- F-terminated Si(100)-(2×1) (one F per dimer atom), surface Si atom (bonded to 3 Si, and to Cl of the adsorbate; 1.5 Å below the adsorbate-free surface's top heavy atom) beside reacted HfCl4 (split into Cl3FHf (with F from the slab, on F) and Cl (on Si)), coverage 0.85 per nm²: r2SCAN on r2SCAN+rVV10 geometries (remark: other products may be lower) atoms-in-molecules (AIM) charge on Si in the ground state 0.72 e, final-state Bader charge of Si, including the core-hole charge -0.50 e
- bare CoSi2(111), ending in a Si-Co-Si trilayer, surface Si atom (bonded to H, 3 Co and 2 Si; level with the adsorbate-free surface's top heavy atom) beside reacted H2 (split into 2 × H (on Co and Si)), coverage 0.91 per nm²: r2SCAN on r2SCAN+rVV10 geometries (remark: other products may be lower) atoms-in-molecules (AIM) charge on Si in the ground state 0.84 e, final-state Bader charge of Si, including the core-hole charge -0.19 e
- α-cristobalite SiO2(101) with 4.9 single silanols per nm², Si atom (in C2H7OSi; bonded to O and 2 C, and to O of the surface) of the adsorbed product of the step O-SiMe2(NMe2)* + H2O → O-SiMe2(OH)* + HNMe2 (earlier: SiMe2(NMe2)2 binds at O-H and loses NMe2 as HNMe2), coverage 0.61 per nm²: r2SCAN on r2SCAN+rVV10 geometries (remark: the product may have lower forms) atoms-in-molecules (AIM) charge on Si in the ground state 3.01 e, final-state Bader charge of Si, including the core-hole charge 2.57 e, core-hole-induced increase in the adsorbate's Bader electron count (overestimates CT) 0.21
- Mo (Im-3m), Si on Mo's site at the coherent twin boundary on (112): r2SCAN net atomic charge of Si from Bader analysis, site nearest the fault plane -0.57 e, nearest-neighbor distance of Si on the site nearest the fault plane 2.728 Å, Bader charge of Si far from the fault -0.56 e, nearest-neighbor distance of Si far from the fault 2.727 Å, ΔV_rel at a site remote from the fault plane -3.3 Å^3
- clean a-InGaZnO₄ slab, Si atom (in Cl2HSi; bonded to H and 2 Cl, and to O of the surface) of reacted SiHCl3 (split into Cl2HSi (on O and Zn) and Cl (on Ga)), coverage 0.86 per nm²: r2SCAN on r2SCAN+rVV10 geometries (remark: one small patch, and a learned potential made the glass; other products may be lower) atoms-in-molecules (AIM) charge on Si in the ground state 2.90 e, final-state Bader charge of Si, including the core-hole charge 2.44 e, core-hole-induced increase in the adsorbate's Bader electron count (overestimates CT) 0.32
- pristine Ir(111), Si atom (bonded to 2 H and 2 I) of intact adsorbed SiH2I2, coverage 0.98 per nm²: r2SCAN on r2SCAN+rVV10 geometries (remark: at best metastable, as a reacted form is lower) atoms-in-molecules (AIM) charge on Si in the ground state 2.19 e, final-state Bader charge of Si, including the core-hole charge 0.76 e, core-hole-induced increase in the adsorbate's Bader electron count (overestimates CT) 0.89
- bixbyite In2O3 (Ia-3), Si on In's site next to interstitial O, charge +1, on the In site with 6 O at 2.13 to 2.23 Å, atom: Si with 5 O at 1.70 to 1.93 Å, part of the defect: r2SCAN QTAIM atomic charge of Si in the ground state 3.17 e
- (0001) surface of β-Si₃N₄ with NH₂ and NH coverages of 6.0 and 6.0 nm⁻², Si atom (bonded to 2 F, and to N of the surface) of intact adsorbed SiF2, coverage 0.67 per nm²: r2SCAN on r2SCAN+rVV10 geometries (remark: at best metastable, as a reacted form is lower) atoms-in-molecules (AIM) charge on Si in the ground state 1.71 e, final-state Bader charge of Si, including the core-hole charge 2.06 e, core-hole-induced increase in the adsorbate's Bader electron count (overestimates CT) 0.36
- pristine NiSi(010) in the Pnma setting with b as the smallest lattice parameter, surface Si atom (bonded to 4 Ni and Si, and to N of the adsorbate; 0.2 Å above the adsorbate-free surface's top heavy atom; one of 2 alike) beside reacted N2H4 (split into 2 × NH2 (on Si)), coverage 0.89 per nm²: r2SCAN on r2SCAN+rVV10 geometries (remark: the thin slab distorts; the surface is metastable, as it has a lower form; other products may be lower) atoms-in-molecules (AIM) charge on Si in the ground state 1.09 e, final-state Bader charge of Si, including the core-hole charge 0.40 e, initial-state ΔBE(Si 2p3/2) range across like atoms (max − min) 0.09 eV
- pristine RuAl (110) facet, Si atom (in SiH; bonded to H, and to 2 Ru of the surface) of reacted SiH3Cl (split into SiH (on Ru), 2 × H (on Ru) and Cl (on Al and Ru)), coverage 1.00 per nm²: r2SCAN on r2SCAN+rVV10 geometries (remark: other products may be lower) atoms-in-molecules (AIM) charge on Si in the ground state 1.14 e, final-state Bader charge of Si, including the core-hole charge -0.01 e, core-hole-induced increase in the adsorbate's Bader electron count (overestimates CT) 1.80
- Si2N2O (Cmc21), F on O's site next to F on O's site, charge 0: r2SCAN Bader atomic charge at a single Si site (distance to defect centre: 1.4 Å) 2.52 e, Bader atomic charge at a single Si site (distance to defect centre: 1.6 Å) 2.17 e, Bader atomic charge at a single N site (distance to defect centre: 2.3 Å) -2.25 e, Bader atomic charge at a single N site (distance to defect centre: 2.6 Å) -2.28 e, Bader atomic charge at a single N site (distance to defect centre: 2.7 Å) -2.29 e, Bader atomic charge at a single Si site (distance to defect centre: 2.8 Å) 3.08 e
- 4H-carborundum, F_{C} defect, 4H polytype, charge +1, on the C site with 4 Si at 1.89 Å, atom: Si with 1 F at 1.80 Å and 3 C at 1.82 to 1.86 Å, 1.8 Å from the defect: r2SCAN QTAIM atomic charge of Si in the ground state 2.77 e, change in Si Bader charge relative to the perfect crystal 0.04 e
- bare C54-TiSi2(001), surface Si atom (bonded to 3 Si and 4 Ti, and to C of the adsorbate; 0.1 Å above the adsorbate-free surface's top heavy atom) beside intact adsorbed hexafluoroacetylacetone (enol), coverage 0.64 per nm²: r2SCAN on r2SCAN+rVV10 geometries (remark: the thin slab distorts; the surface is metastable, as it has a lower form) atoms-in-molecules (AIM) charge on Si in the ground state 0.07 e, final-state Bader charge of Si, including the core-hole charge -0.60 e
- hydroxylated m-HfO₂(-111) with terminal and bridging OH coverages of 2.3 and 2.3 nm⁻², Si atom (in C3H9Si; bonded to 3 C, and to O of the surface) of reacted SiMe3(OMe) (split into C3H9Si (on O) and CH3O (on Hf)), coverage 0.76 per nm²: r2SCAN on r2SCAN+rVV10 geometries (remark: other products may be lower) atoms-in-molecules (AIM) charge on Si in the ground state 2.90 e, final-state Bader charge of Si, including the core-hole charge 2.16 e, core-hole-induced increase in the adsorbate's Bader electron count (overestimates CT) 0.22
- ZrO₂(-111) (monoclinic, clean surface), Si atom (in C3H9Si; bonded to 3 C, and to O of the surface) of reacted SiMe3Cl (split into C3H9Si (on O) and Cl (on Zr)), coverage 0.75 per nm²: r2SCAN on r2SCAN+rVV10 geometries (remark: other products may be lower) atoms-in-molecules (AIM) charge on Si in the ground state 2.90 e, final-state Bader charge of Si, including the core-hole charge 2.24 e, core-hole-induced increase in the adsorbate's Bader electron count (overestimates CT) 0.24
- TiAl₃ (titanium trialuminide) (I4/mmm, No. 139), Si_{Al} defect, the lowest of the inequivalent sites: r2SCAN QTAIM atomic charge q(Si) -1.42 e, magnetic moment on the Si atom 0.0 Bohr magnetons, trace of the relaxation volume tensor -3.6 Å^3, shortest Si-Ti interatomic distance 2.61 Å, shortest Si-Al interatomic distance 2.88 Å
- 1 ML H(fcc)/Ru(0001), Si atom (in C7H20NSi, which has no bond to the surface; bonded to 3 C and N) of reacted SiMe3(NEt2) (turned into C7H20NSi (with H from the slab, with no bond to the surface)), coverage 0.99 per nm²: r2SCAN on r2SCAN+rVV10 geometries (remark: other products may be lower) atoms-in-molecules (AIM) charge on Si in the ground state 2.82 e